Calculated properties

* LaCoRh2Ga4 (space group R-3m): r²SCAN enthalpy of formation -0.62 eV/atom
* Na3Ce2NpN6 (space group C2/m): r²SCAN enthalpy of formation -1.06 eV/atom
* Rb3AgCd2F9 (space group P-3m1): r²SCAN enthalpy of formation -2.47 eV/atom
* La5Mg8Ge8 (space group C2/m): r²SCAN enthalpy of formation -0.69 eV/atom
* Cs3CaIn3I8 (space group R-3m): r²SCAN+rVV10 enthalpy of formation -1.23 eV/atom
* BaZn4Sn12 (space group Im-3): r²SCAN enthalpy of formation -0.01 eV/atom
* Sr2Au4Zn3Ge (space group P-4m2): r²SCAN enthalpy of formation -0.55 eV/atom
* Ti3Nb3Bi2 (space group R32): r²SCAN enthalpy of formation -0.11 eV/atom